Formula & Symmetry & System & Functional & Remark & Result \\
\hline
disilicon dinitride oxide & Cmc21 & manganese atom occupying a silicon lattice site, charge +1, spin 1, about C1 symmetry, nucleus: Si with 1 O at 1.61 Å and 3 N at 1.71 to 1.76 Å, 3.12 Å from the atom with the most spin & PBEsol on HSE06 geometries & - & Voronoi atomic spin population ρ 0.012 electrons \\
m-hafnia & - & complex formed by a tin atom occupying a hafnium lattice site and a sulfur atom occupying an oxygen lattice site, charge -1, spin 1/2, on the O site with 3 Hf at a mean 2.08 Å, about C1 symmetry, nucleus: Hf with 7 O at 2.06 to 2.20 Å, 3.88 Å from the atom with the most spin & PBEsol on HSE06 geometries & this charge is never the stable one & Voronoi atomic spin population ρ 0.011 electrons \\
4H-silicon carbide & - & complex formed by interstitial carbon and a magnesium atom occupying a silicon lattice site, 4H polytype, charge -1, spin 1/2, on the quasi-cubic site of Si, about Cs symmetry, nucleus: C with 3 Si at 1.82 Å and 1 Mg at 2.05 Å, 2.95 Å from the atom with the most spin, mean of 2 alike & r2SCAN on HSE06 geometries & - & Voronoi atomic spin population ρ 0.012 electrons \\
zinc-blende SiGe & - & silicon–germanium divacancy, an ordered alloy, charge +1, spin 1/2, about Cs symmetry, nucleus: Si with 4 Ge at 2.40 Å, 11.8 Å from the atom with the most spin & HSE06 & - & Voronoi atomic spin population ρ 0.007 electrons; site-projected net spin of s character (PAW sphere) 0.001 electrons; atomic p spin population ρ_p (PAW sphere) 0.002 electrons \\
gallium arsenide & - & cobalt interstitial defect, charge +1, spin 1, about Td symmetry, nucleus: Co with 4 Ga at 2.57 Å and 6 As at 2.83 Å, part of the defect and with the most spin & PBEsol on HSE06 geometries & - & Voronoi atomic spin population ρ 1.640 electrons \\
anatase (titanium dioxide) & - & complex formed by an yttrium atom occupying a titanium lattice site and an aluminum atom occupying a titanium lattice site, charge -1, spin 1/2, about Cs symmetry, nucleus: Y with 6 O at 2.12 to 2.34 Å, part of the defect, 2.34 Å from the atom with the most spin & DD-PBE0 on HSE06 geometries & this charge is never the stable one & Voronoi atomic spin population ρ -0.001 electrons \\
corundum (aluminum oxide) & - & ruthenium atom occupying an aluminum lattice site, charge -2, spin 1/2, about C1 symmetry, nucleus: Ru with 6 O at 2.10 to 2.30 Å, part of the defect and with the most spin & PBEsol on HSE06 geometries & this charge is never the stable one & Voronoi atomic spin population ρ 0.726 electrons \\
HfSiO4 & I41/amd & Mn on Hf's site, charge -1, spin 2, about C2v symmetry, nucleus: Si with 4 O at 1.63 to 1.64 Å, 3.62 Å from the atom with the most spin, mean of 2 alike & r2SCAN on HSE06 geometries & - & Voronoi atomic spin population ρ 0.004 electrons \\
ZrSiO4 & I41/amd & F on O's site next to La on Zr's site, charge +1, spin 1/2, about C1 symmetry, nucleus: La with 7 O at 2.25 to 2.46 Å and 1 F at 2.41 Å, part of the defect, 4.87 Å from the atom with the most spin & PBEsol on HSE06 geometries & the defect's images may have set the spin's place & Voronoi atomic spin population ρ 0.006 electrons \\
gallium phosphide & - & copper atom occupying a gallium lattice site, charge 0, spin 1, about C3v symmetry, nucleus: Ga with 4 P at 2.36 to 2.38 Å, 3.81 Å from the atom with the most spin, mean of 6 alike & PBEsol on HSE06 geometries & sensitive to the k-mesh & Voronoi atomic spin population ρ 0.016 electrons \\
aluminum nitride & - & complex formed by a missing aluminum atom and a silicon atom occupying an aluminum lattice site, charge +1, spin 3/2, about C1 symmetry, nucleus: Si with 4 N at 1.70 to 1.79 Å, part of the defect, 5.02 Å from the atom with the most spin & DD-PBE0 on HSE06 geometries & the ground state is unsure & Voronoi atomic spin population ρ -0.001 electrons \\
alpha-quartz silica & P3221 & complex formed by a copper interstitial defect and a tin atom occupying a silicon lattice site, charge 0, spin 1/2, about C1 symmetry, nucleus: Sn with 4 O at 1.96 to 2.11 Å, part of the defect and with the most spin & PBEsol on HSE06 geometries & this charge is never the stable one & Voronoi atomic spin population ρ 0.406 electrons \\
indium phosphide & - & complex formed by a hydrogen interstitial defect and a silicon atom occupying an indium lattice site, charge +1, spin 1/2, about C3v symmetry, nucleus: In with 4 P at 2.54 to 2.59 Å, 6.86 Å from the atom with the most spin, mean of 3 alike & HSE06 & this charge is never the stable one & Voronoi atomic spin population ρ 0.017 electrons; site-projected net spin of s character (PAW sphere) 0.005 electrons; atomic p spin population ρ_p (PAW sphere) 0.011 electrons; d-orbital spin population in the atom's PAW sphere 0.003 electrons \\
cubic yttria & - & complex formed by an aluminum atom occupying an yttrium lattice site and an aluminum atom occupying an yttrium lattice site, charge -1, spin 1/2, on the Y site with 6 O at a mean 2.28 Å and the Y site with 6 O at a mean 2.28 Å, about C1 symmetry, nucleus: Y with 6 O at 2.21 to 2.41 Å, with the most spin & DD-PBE0 on HSE06 geometries & - & Voronoi atomic spin population ρ 0.199 electrons \\
monoclinic zirconium dioxide & P21/c & complex formed by a tantalum atom occupying a zirconium lattice site and a silicon atom occupying a zirconium lattice site, charge 0, spin 1/2, about C1 symmetry, nucleus: Si with 3 O at 1.66 to 1.69 Å, part of the defect and with the most spin & DD-PBE0 on HSE06 geometries & this charge is never the stable one & Voronoi atomic spin population ρ 0.605 electrons \\
hexagonal lanthana & - & complex formed by a missing lanthanum atom and a hafnium atom occupying a lanthanum lattice site, charge +1, spin 1/2, about C1 symmetry, nucleus: La with 8 O at 2.29 to 2.95 Å, 2.79 Å from the atom with the most spin & DD-PBE0 on HSE06 geometries & a lower, rearranged state exists & Voronoi atomic spin population ρ 0.000 electrons \\
HfZrO4 & Pc & Mn on Hf's site, polar orthorhombic phase, Hf and Zr in alternate (001) planes, charge +1, spin 2, about C1 symmetry, nucleus: Mn with 6 O at 1.87 to 1.99 Å, part of the defect and with the most spin & HSE06 & a state with opposed spins is lower; the ground state is unsure & Voronoi atomic spin population ρ 2.982 electrons; site-projected net spin of s character (PAW sphere) 0.015 electrons; atomic p spin population ρ_p (PAW sphere) 0.028 electrons; d-orbital spin population in the atom's PAW sphere 2.935 electrons \\
rutile tin dioxide & P42/mnm & complex formed by a missing tin atom and a niobium atom occupying a tin lattice site, charge -2, spin 1/2, about C1 symmetry, nucleus: Nb with 6 O at 1.80 to 2.17 Å, part of the defect, 5.02 Å from the atom with the most spin & HSE06 & - & Voronoi atomic spin population ρ 0.000 electrons \\
cubic diamond (carbon) & - & complex formed by a substitutional tin atom and a substitutional nitrogen atom, charge 0, spin 1/2, about Cs symmetry, nucleus: C with 3 C at 1.49 to 1.50 Å, with the most spin & r2SCAN on HSE06 geometries & - & Voronoi atomic spin population ρ 0.562 electrons \\
diamond-cubic Ge & Fd-3m & Ag on Ge's site, at the measured lattice, charge -2, spin 1/2, about Cs symmetry, nucleus: Ge with 4 Ge at 2.45 to 2.46 Å, 4.01 Å from the atom with the most spin, mean of 2 alike & DD-PBE0 on HSE06 geometries & probably depends on the cell's size; sensitive to the k-mesh & Voronoi atomic spin population ρ 0.031 electrons \\
silicon & - & complex formed by a substitutional indium atom and a substitutional gold atom, charge +1, spin 1/2, about Cs symmetry, nucleus: In with 3 Si at 2.54 to 2.55 Å and 1 Au at 2.73 Å, part of the defect, 4.03 Å from the atom with the most spin & PBEsol on HSE06 geometries & - & Voronoi atomic spin population ρ 0.017 electrons \\